When a Zn atom (bonded to 4 O; 2.52 Å from the defect) at interstitial H (charge -1; as a hydroxyl; nearest metals Zn at 2.3 Å, Zn at 2.5 Å, Zn at 2.8 Å, Zn at 3.0 Å and Zn at 3.4 Å) in amorphous Ga-Zn-O with Ga:Zn = 1:5 is calculated with HSE06 on r2SCAN geometries (remark: such values missed their lab check; a learned potential made the glass; metals trap two of the electrons, and in HSE06 such forms are almost never as stable as charge +1; includes a lasting rearrangement of the glass), the nuclear quadrupole coupling constant C_Q of ⁶⁷Zn is -23.9 MHz. When a Zn atom (bonded to 5 O; 3.79 Å from the defect) at an O vacancy (charge +2; the missing O was bonded to 2 In and 2 Zn; nearest metals Zn at 2.1 Å, Zn at 2.3 Å, In at 2.4 Å, In at 2.4 Å and Zn at 2.8 Å) in amorphous In-Zn-O with In:Zn = 1:2 is calculated with HSE06 on r2SCAN geometries (remark: such values missed their lab check; a learned potential made the glass; includes a lasting rearrangement of the glass), the nuclear quadrupole coupling constant C_Q of ⁶⁷Zn is 18.0 MHz. We ran HSE06 on r2SCAN geometries on a Zn atom (bonded to 5 O; 3.43 Å from the defect) at an O vacancy (charge +2; the missing O was bonded to 2 Ga and 1 Zn; nearest metals Ga at 1.9 Å, Zn at 2.6 Å, Ga at 2.6 Å, Ga at 3.3 Å and Zn at 3.4 Å) in amorphous oxide with a metal composition of In:Ga:Zn = 1:3:2 (remark: such values missed their lab check; a learned potential made the glass) and found that its nuclear quadrupole coupling constant C_Q of ⁶⁷Zn is -35.0 MHz. We ran DFT (r2SCAN) on a Zn atom (bonded to 4 O; 3.85 Å from the defect) at an O vacancy (charge +2; the missing O was bonded to 4 Zn; nearest metals Zn at 1.8 Å, Zn at 1.9 Å, Zn at 2.0 Å, Zn at 2.1 Å and Zn at 3.0 Å) in amorphous In-Zn-O with In:Zn = 1:3 (remark: such values missed their lab check; a learned potential made the glass) and found that its nuclear quadrupole coupling constant C_Q of ⁶⁷Zn is -21.0 MHz and its electric field gradient asymmetry parameter is 0.59. We ran LAK on r2SCAN geometries on a Zn atom (bonded to 3 O; to 4 O without the defect; 1.77 Å from the defect) at an O vacancy (charge 0; the missing O was bonded to 2 In and 2 Zn; nearest metals In at 1.6 Å, Zn at 1.8 Å, In at 2.3 Å, Zn at 2.5 Å and Zn at 3.4 Å) in amorphous oxide with a metal composition of In:Ga:Zn = 2:1:3 (remark: such values missed their lab check; a learned potential made the glass) and found that its nuclear quadrupole coupling constant C_Q of ⁶⁷Zn is 25.6 MHz. When a Zn atom (bonded to 4 O; 3.51 Å from the defect) at interstitial H (charge -1; as a hydroxyl; nearest metals Zn at 2.4 Å, Zn at 2.5 Å, Zn at 2.8 Å, Zn at 2.8 Å and Zn at 2.8 Å) in amorphous In-Zn oxide (In:Zn = 1:1) is calculated with HSE06 on r2SCAN geometries (remark: such values missed their lab check; a learned potential made the glass; it may ionize in a larger cell; metals trap two of the electrons, and in HSE06 such forms are almost never as stable as charge +1), the nuclear quadrupole coupling constant C_Q of ⁶⁷Zn is 26.5 MHz. When a Zn atom (bonded to 4 O; 3.61 Å from the defect) at an O vacancy holding one H (charge -1; as H on metal; the missing O was bonded to 2 Ga and 2 Zn; nearest metals Zn at 1.3 Å, Ga at 1.9 Å, Ga at 2.4 Å, Zn at 2.5 Å and Zn at 2.9 Å) in amorphous oxide with a metal composition of In:Ga:Zn = 1:1:4 is calculated with DFT (r2SCAN) (remark: such values missed their lab check; a learned potential made the glass; metals trap two of the electrons, and in HSE06 such forms are almost never as stable as charge +1), the nuclear quadrupole coupling constant C_Q of ⁶⁷Zn is 12.8 MHz and the electric field gradient asymmetry parameter is 0.57. We ran LAK on r2SCAN geometries on a Zn atom (bonded to 4 O; 3.22 Å from the defect) at an O vacancy holding one H (charge +1; as H on metal; the missing O was bonded to 1 In and 3 Zn; nearest metals Zn at 2.0 Å, Zn at 2.2 Å, In at 2.6 Å, Zn at 2.7 Å and Zn at 3.2 Å) in amorphous In-Zn oxide (In:Zn = 1:5) (remark: such values missed their lab check; a learned potential made the glass) and found that its nuclear quadrupole coupling constant C_Q of ⁶⁷Zn is 17.0 MHz. When a Zn atom (bonded to 3 O and 1 H; to 4 O without the defect; 1.73 Å from the defect) at an O vacancy holding two H (charge 0; as two H on metals; the missing O was bonded to 2 Ga and 1 Zn; nearest metals Ga at 1.7 Å, Ga at 1.9 Å, Zn at 2.0 Å, Ga at 3.0 Å and Ga at 3.2 Å) in amorphous Ga-Zn-O with Ga:Zn = 5:1 is calculated with HSE06 on r2SCAN geometries (remark: such values missed their lab check; a learned potential made the glass), the nuclear quadrupole coupling constant C_Q of ⁶⁷Zn is 24.9 MHz. When a Zn atom (bonded to 4 O at 1.91 to 2.03 Å) (the higher in coupling of 2 such) in amorphous Ga-Zn-O with Ga:Zn = 2:1 (no defects, quench #4) is calculated with LAK on r2SCAN geometries (remark: such values missed their lab check; a learned potential made the glass), the nuclear quadrupole coupling constant C_Q of ⁶⁷Zn is 24.2 MHz. We ran DFT (r2SCAN) on a Zn atom (neighbours O at 1.90 and 1.96 Å; H at 1.55 Å; nearest metal Zn at 2.98 Å; 1.55 Å from the defect) at an O vacancy holding two H (charge 0; as two H on metals; the missing O was bonded to 3 In and 1 Ga; nearest metals Ga at 1.9 Å, In at 2.3 Å, In at 2.4 Å, In at 2.8 Å and Zn at 3.3 Å) in low-density non-crystalline InGaZnO4 (mass density 5.53 g/cm³) (remark: such values missed their lab check; a learned potential made the glass; includes a lasting rearrangement of the glass) and found that its nuclear quadrupole coupling constant C_Q of ⁶⁷Zn is 46.4 MHz and its electric field gradient asymmetry parameter is 0.76. We ran LAK on r2SCAN geometries on a Zn atom (bonded to 4 O at 1.86 to 2.12 Å) in amorphous Ga-Zn-O with Ga:Zn = 1:1 (no defects, quench #4) (remark: such values missed their lab check; a learned potential made the glass) and found that its nuclear quadrupole coupling constant C_Q of ⁶⁷Zn is -27.8 MHz. We ran r2SCAN with semicore states on a Zn atom (bonded to 5 O at 1.94 to 2.25 Å) in amorphous In-Zn-O with In:Zn = 5:1 (no defects, quench #5) (remark: such values missed their lab check; a learned potential made the glass) and found that its nuclear quadrupole coupling constant C_Q of ⁶⁷Zn is -22.0 MHz. We ran LAK on r2SCAN geometries on a Zn atom (bonded to 4 O at 1.87 to 2.45 Å) in amorphous Ga-Zn-O with Ga:Zn = 1:2 (no defects, quench #5) (remark: such values missed their lab check; a learned potential made the glass) and found that its nuclear quadrupole coupling constant C_Q of ⁶⁷Zn is 49.6 MHz. We ran DFT (r2SCAN) on a Zn atom (bonded to 4 O; 3.15 Å from the defect) at an O vacancy holding two H (charge +2; as one H on metal and a hydroxyl; the missing O was bonded to 3 In and 1 Zn; nearest metals In at 2.2 Å, In at 2.4 Å, Zn at 2.5 Å, In at 3.1 Å and In at 3.2 Å) in amorphous oxide with a metal composition of In:Ga:Zn = 1:3:6 (remark: such values missed their lab check; a learned potential made the glass) and found that its nuclear quadrupole coupling constant C_Q of ⁶⁷Zn is 17.9 MHz and its electric field gradient asymmetry parameter is 0.43. When a Zn atom (bonded to 4 O; 3.37 Å from the defect) at an O vacancy (charge +2; the missing O was bonded to 4 In; nearest metals In at 2.3 Å, In at 2.4 Å, In at 2.5 Å, In at 2.8 Å and Zn at 3.4 Å) in amorphous In-Zn-O with In:Zn = 2:1 is calculated with LAK on r2SCAN geometries (remark: such values missed their lab check; a learned potential made the glass; the sign means little, as η is near 1), the nuclear quadrupole coupling constant C_Q of ⁶⁷Zn is 24.3 MHz. When a Zn atom (bonded to 5 O at 2.03 to 2.22 Å) in amorphous In-Ga-Zn oxide (In:Ga:Zn = 3:1:1) (defect-free, quenched sample 6) is calculated with LAK on r2SCAN geometries (remark: such values missed their lab check; a learned potential made the glass), the nuclear quadrupole coupling constant C_Q of ⁶⁷Zn is 16.5 MHz. When a Zn atom (bonded to 5 O; 3.06 Å from the defect) at an O vacancy holding two H (charge 0; as two H on metals; the missing O was bonded to 2 In, 1 Ga and 1 Zn; nearest metals In at 2.0 Å, In at 2.2 Å, Ga at 2.3 Å, Zn at 2.8 Å and Ga at 3.3 Å) in amorphous In-Ga-Zn oxide (In:Ga:Zn = 3:1:2) is calculated with HSE06 on r2SCAN geometries (remark: such values missed their lab check; a learned potential made the glass; includes a lasting rearrangement of the glass), the nuclear quadrupole coupling constant C_Q of ⁶⁷Zn is 12.8 MHz. When a Zn atom (bonded to 5 O; 3.78 Å from the defect) at an O vacancy (charge 0; the missing O was bonded to 3 In; nearest metals In at 1.5 Å, In at 2.2 Å, In at 2.6 Å, In at 3.5 Å and Zn at 3.5 Å) in amorphous oxide with a metal composition of In:Ga:Zn = 5:1:6 is calculated with HSE06 on r2SCAN geometries (remark: such values missed their lab check; a learned potential made the glass; includes a lasting rearrangement of the glass), the nuclear quadrupole coupling constant C_Q of ⁶⁷Zn is -25.0 MHz. When a Zn atom (bonded to 4 O; 3.99 Å from the defect) at an O vacancy with one H 2.2 Å away (charge -1; as H on metal; the missing O was bonded to 2 In and 2 Ga; the metals nearest to the vacant site are In at 1.5 Å, Zn at 1.7 Å, In at 2.3 Å, Ga at 2.8 Å and Ga at 3.7 Å) in amorphous oxide with a metal composition of In:Ga:Zn = 4:2:3 is calculated with HSE06 on r2SCAN geometries (remark: such values missed their lab check; a learned potential made the glass; metals trap two of the electrons, and in HSE06 such forms are almost never as stable as charge +1), the nuclear quadrupole coupling constant C_Q of ⁶⁷Zn is 24.9 MHz.